First-principles data

Q: What does r2SCAN+rVV10 give for Fr2NbOF5 (I4mm) (-1.5% uniaxial strain along [100])?
A: The strain-induced change in total energy is 0.232 meV atom⁻¹ and the uniaxial stress (+ tensile, − compressive) is -0.252 GPa.

Q: What does r2SCAN meta-GGA give for InGa5P6 (R3)?
A: The volume is 21.1 Å³ per atom.

As measured, KN3 (I4/mcm) has an electronic permittivity of 2.3 and a size of the birefringence of 0.14 (at 589 nm, approximate value).
Q: What does r2SCAN+D3(BJ)-ATM give for KN$_{3}$ (R$\bar{3}$m)?
A: The frequency of the lowest Γ-point optical mode (negative values denote imaginary frequencies) is 127.0 cm⁻¹, the average high-frequency dielectric constant is 2.164, the static refractive index n(0) averaged over directions is 1.471 and the birefringence (n$_{e}$ − n$_{o}$) is 0.364.

When unstrained TiS2 (C6 (CdI2 type), P-3m1) is measured, the optical gap is 0.7 eV (298 K, near-stoichiometric, slightly Ti-rich).
Q: What does HSE12 give for TiS$_{2}$ (C2/m) (lattice fixed to that of ZrS$_{2}$)?
A: The calculated E$_{gap}$ is 1.25 eV.

Task: estimate the r2SCAN meta-GGA result for CaCuAl (P-62m).
Answer: volume 19.8 Å³ per atom

Task: estimate the PET-OMat-S (machine-learned potential) result for Hg$_{4}$Mg$_{3}$Se$_{2}$Te$_{5}$ (R3m).
Answer: volume 33.9 Å³ per atom

Task: estimate the DFT (PBEsol) result for La$_{3}$Al (Pm$\bar{3}$m).
Answer: density of states within about 0.2 eV of the Fermi energy 1.276 states/eV per atom, unscreened plasma energy averaged over polarisation directions 4.446 eV and ρ$_{0λ}$ averaged over transport directions 10.84 10⁻¹⁶ Ω m²

Q: What does DFT-LDA give for LaCoH6 (R-3m)?
A: The frequency of the lowest Γ-point optical mode (negative values denote imaginary frequencies) is 107.0 cm⁻¹, the average high-frequency dielectric constant is 8.755, the static refractive index n(0) averaged over directions is 2.959 and the birefringence (n$_{e}$ − n$_{o}$) is 0.050.